Task: estimate the SCAN result for hexagonal MgSe (space group P63mc) (+2.4% [11-20]/[1-100] shear strain).
Answer: electron effective mass m* 0.21 m_e